Calculated properties

r2SCAN+rVV10 run on Ag1 Ga1 Te3 Zn1 (space group P-4, No. 81), (102) face finished: surface energy = 0.48 J/m2
r2SCAN+rVV10 run on La2 O1 Se2 (space group P2₁/c, No. 14), (11-1) face finished: surface energy = 0.81 J/m2
DFT (r2SCAN) run on Be1 Cu1 Pd2 (space group P4/mmm, No. 123), (103) face finished: surface energy = 1.81 J/m2
r2SCAN+rVV10 run on S3 Sb1 Sc4 (space group P6₃/mmc, No. 194), (10-16) face finished: surface energy = 1.12 J/m2
DFT (r2SCAN) run on fluorite-type strontium dichloride (space group Fm-3m, No. 225), (111) face finished: surface energy = 0.23 J/m2
DFT (r2SCAN) run on zinc indium selenide (ZnIn₂Se₄) (space group I-4, No. 82), (102) face finished: surface energy = 0.51 J/m2
r2SCAN+rVV10 run on Cu2HgGeTe3S (space group Cm), (001) surface finished: surface energy = 0.46 J/m2
DFT (r2SCAN) run on Gd2 Na1 Te3 (space group Immm, No. 71), (011) face finished: surface energy = 0.46 J/m2